First-principles data

With r2SCAN+rVV10 shifted to the HSE06 gap, we obtain for C₂H₈NBr in P2₁/m, #11 a refractive index at 589 nm at 44° to the c axis of 1.64, a refractive index at 589 nm in a direction 46° from the a axis of 1.67 and a n_b(589 nm) of 1.70.

With r2SCAN, we obtain for HfCoIr in Imma a mean Co spin moment together with the spin it induces in its surroundings of 1.8 μ_B.

With r2SCAN, we obtain for Pd₄PtIn₅ in P4/mmm, #123 an Im ε_inter at ħω = 3 eV of 9.4 and an Im ε_inter at ħω = 5 eV of 7.2.

Calculations on SrPd₃Cu₂ in P6/mmm, #191 with r2SCAN yield a DOS at the Fermi level of 0.36 per eV per atom.

With r2SCAN, we obtain for MgAl2Si6O16 in P1 a shortest Si–O distance of 1.57 angstrom, a shortest Al–O distance of 1.71 angstrom and a shortest Mg–O distance of 1.96 angstrom.

Calculations on Sr₂Au₅Al in I4mm, #107 with r2SCAN yield an average partial charge on strontium by Bader partitioning of 1.48 e, an average partial charge on gold by Bader partitioning of -0.99 e and an average partial charge on aluminum by Bader partitioning of 1.97 e.

Calculations on yttrium fluorocarbonate in P6̄2m, #189 with r2SCAN yield a V_zz(Y) of 1.41 ×10²¹ V/m², a η_Q(Y) of 0.33, a V_zz(C) of 3.27 ×10²¹ V/m² and a η_Q(C) of 0.04.

Calculations on FeIn(BO₃)₂ in R3̄, #148 with r2SCAN+U yield a C15 of -7.1 GPa.

With r2SCAN + spin-orbit coupling, we obtain for Cs₂(SeH)I in P2₁/m, #11 a SOC-induced valence-band spin splitting of 0.00 meV, a valence-band linear Rashba/Dresselhaus spin-splitting coefficient of 0.00 eV Å, a spin-orbit-induced spin splitting in the conduction band of 0.00 meV and a spin-splitting coefficient α_CB of 0.00 eV Å.

With r2SCAN+rVV10, we obtain for C13H18BrNO2 in P-1 an energy spacing of the two uppermost valence bands of 0.01 eV.

With r2SCAN, we obtain for Nb₅WMo₄ in P4/mmm, #123 a formation enthalpy of -0.1 eV atom⁻¹.

Calculations on C₁₄H₁₀CuN₄O₆S₂ in P1̄, #2 with r2SCAN+rVV10 yield a Cu 3d orbital occupancy per atom of 9.2, a mean energy of the filled copper 3d states measured from the valence band edge of -1.87 eV, a C 2p orbital occupancy per atom of 2.7, a mean energy of the filled carbon 2p states measured from the valence band edge of -5.45 eV, an O 2p orbital occupancy per atom of 4.8 and a mean energy of the filled oxygen 2p states measured from the valence band edge of -4.07 eV.

Calculations on FrNbBr₆ in C2/c, #15 with r2SCAN+rVV10 yield a calculated energy gap of 1.8 eV.

With r2SCAN, we obtain for La₃RhO₇ in Cmcm, #63 a mean Rh spin moment together with the spin it induces in its surroundings of 2 μ_B.

Calculations on C₅H₁₁Cl₂O₃V in P1̄, #2 with r2SCAN+rVV10 yield a shortest H–C distance of 1.09 angstrom, a shortest C–O distance of 1.42 angstrom, a shortest V–O distance of 1.58 angstrom and a shortest V–Cl distance of 2.25 angstrom.

Calculations on Ag₂BeGeO₄ in I4̄, #82 with r2SCAN shifted to the HSE06 gap yield an index of refraction at 589 nm for light polarized perpendicular to the c-axis of 2.06 and a refractive index n_c at 589 nm of 2.04.

With r2SCAN+rVV10, we obtain for Cd₂PbAs₂ in P3̄m1, #164 a shortest Cd–As distance of 2.72 angstrom and a shortest Pb–As distance of 3.12 angstrom.

With r2SCAN+rVV10, we obtain for Ba₂SrB₂S₆ in C2/m, #12 a C44 of 6.8 GPa, a C55 of 21.4 GPa, a C66 of 19.3 GPa, a C15 of 13.5 GPa, a C25 of -3.1 GPa and a C35 of -4.0 GPa.

With r2SCAN+rVV10 shifted to the HSE06 gap, we obtain for FrTl2Cl3 in I4/mmm a long-wavelength limit of the optical refractive index n_∞ of 1.89, a clamped-ion dielectric permittivity ε(∞) of 3.57, a RI at 589 nm of 1.95, a birefringence Δn at long wavelengths of 0.023, a birefringence at 589 nm of 0.022 and an Abbe number of 21.

Calculations on BaAuF in Cmcm with r2SCAN+rVV10 yield a shortest Ba–F distance of 2.60 angstrom and a nearest-neighbour spacing d(Au–Au) of 2.75 angstrom.

With r2SCAN+U+rVV10, we obtain for CrV2Cl6 in P-1 a total magnetic moment per atom of 0.0 μ_B/atom.

Calculations on Ca₂ZnPtO₆ in P2₁/c, #14 with r2SCAN yield a total magnetic moment per atom of 0.2 μ_B/atom.

Calculations on RbPt₄O₈ in R3̄m, #166 with r2SCAN yield an atomic volume of 17 Å³/atom.

With HSE06, we obtain for Ba2PtZrO6 in Fm-3m a calculated energy gap of 3.3 eV.

With r2SCAN, we obtain for SrYbAl₃O₇ in Cmm2, #35 an Yb spin moment magnitude (with SOC) of 0.85 μ_B and a net spin moment μ_S from a spin-orbit calculation of 0.92 μB per formula unit.

Calculations on (C₄H₄N₂)(C₆H₂O₄Cl₂) in P1̄, #2 with r2SCAN+rVV10 yield an average partial charge on carbon by Bader partitioning of 0.60 e, an average partial charge on hydrogen by Bader partitioning of 0.30 e, an average partial charge on oxygen by Bader partitioning of -1.19 e, an average partial charge on nitrogen by Bader partitioning of -1.29 e and an average partial charge on chlorine by Bader partitioning of -0.21 e.

With r2SCAN, we obtain for FeCo4Ni8 in C2/m a nearest-neighbour spacing d(Co–Co) of 2.43 angstrom, a shortest Co–Ni distance of 2.45 angstrom, a nearest-neighbour spacing d(Ni–Ni) of 2.45 angstrom and a shortest Fe–Co distance of 2.47 angstrom.

With r2SCAN+U, we obtain for Na3CeBr6 in C2 an atomic volume of 33 Å³/atom.

Calculations on LiP₂ in P2₁/c, #14 with r2SCAN yield an E_above_hull of 0.0 meV atom⁻¹, a cohesion energy of 3.26 eV atom⁻¹ and a ρ of 2.05 g/cm3.

With r2SCAN, we obtain for La₂NiAu₃Ge₄ in P4̄m2, #115 a bandwidth of hyperbolic dispersion of 0.00 eV and a mean imaginary part of the interband dielectric function from 800 to 2500 nm of 29.

Calculations on Y₅PdZn₄ in P4/mmm, #123 with r2SCAN yield a compression modulus of 70 GPa.

Calculations on Y₂Pd₂Sn in Cmmm, #65 with r2SCAN yield a DOS at the Fermi level (SOC included) of 0.44 per eV per atom.